Computed values

Task: estimate the r²SCAN result for trigonal Hg3O2(SO4) in P3_1.
Answer: bulk over shear modulus 3.70, longitudinal sound speed 3.06 km/s, transverse sound speed 1.36 km/s, mean sound speed 1.54 km/s, Debye temperature 187 K and minimum lattice thermal conductivity 0.54 W/(m K)

Task: estimate the r²SCAN result for tetragonal BaLaMg2Rh in P4/mmm (remark: metallic, and in good metals electrons carry most of the heat).
Answer: bulk over shear modulus 1.85, longitudinal sound speed 3.85 km/s, transverse sound speed 2.16 km/s, mean sound speed 2.40 km/s, Debye temperature 229 K and minimum lattice thermal conductivity 0.47 W/(m K)

Q: What does r²SCAN give for monoclinic CrFe5 in C2/m?
A: The shear modulus is 84.5 GPa, the Young's modulus is 214 GPa, the Poisson ratio is 0.27, the density is 7.74 g/cm³, the hydrostatic bulk modulus is 153 GPa and the universal anisotropy index is 0.56.

Task: estimate the r²SCAN result for Nb3Fe8Cu in R3m (remark: metallic, and in good metals electrons carry most of the heat).
Answer: bulk over shear modulus 1.76, longitudinal sound speed 5.76 km/s, transverse sound speed 3.27 km/s, mean sound speed 3.64 km/s, Debye temperature 459 K and minimum lattice thermal conductivity 1.2 W/(m K)

Q: What does r²SCAN give for tetragonal ZrCoBC in P4/nmm (remark: metallic, and in good metals electrons carry most of the heat)?
A: The bulk over shear modulus is 1.83, the longitudinal sound speed is 7.84 km/s, the transverse sound speed is 4.41 km/s, the mean sound speed is 4.90 km/s, the Debye temperature is 666 K and the minimum lattice thermal conductivity is 1.9 W/(m K).

Q: What does r²SCAN+U give for orthorhombic Na2ZnCoF7 in Imma?
A: The hole mass (along a) is 1.1 m_e, the hole mass (along c) is 6.8 m_e and the hole mass (along b) is 20 m_e.

Task: estimate the r²SCAN+rVV10 result for monoclinic La4BiTe2Se in P2/m.
Answer: interband ε2 (0.5 eV) 44, interband ε2 (0.75 eV) 16, interband ε2 (1 eV) 5.6, interband ε2 (1.25 eV) 3.2, interband ε2 (1.5 eV) 2.7 and interband ε2 (2 eV) 4.2

Q: What does r²SCAN give for orthorhombic Sc5SbSe4 in Immm?
A: The field gradient Vzz (Sb) is -3.90 ×10²¹ V/m², the field gradient's asymmetry (Sb) is 0.27, the quadrupole coupling size (Sb) is 51.2 MHz and the highest NQR line (Sb) is 15.2 MHz.